{"compound": "slab model of the orthorhombic Pca21 HfO2 (101) surface (free-standing, 8 cation layers)", "system": "polar axis c, at -1.5% biaxial strain, with 1 × (OH⁻ added on the positive face and H⁺ added on the negative face) per 35 Å² cell", "method": "r2SCAN+rVV10", "remark": "not checked against measurements; the bare film is only metastable; sensitive to the arrangement of H", "ΔIP vs. bare film (bulk VBM reference, mean of both surfaces) [eV]": -0.49}
{"compound": "slab model of the orthorhombic Pca21 ZrO2 (011) surface (free-standing, 8 cation layers)", "system": "polar axis c, at -1.5% biaxial strain, with 1 × (OH⁻ added on the positive face and H⁺ added on the negative face) per 37 Å² cell", "method": "r2SCAN+rVV10", "remark": "not checked against measurements; the bare film is only metastable; sensitive to the arrangement of H", "ΔIP vs. bare film (bulk VBM reference, mean of both surfaces) [eV]": 0.20}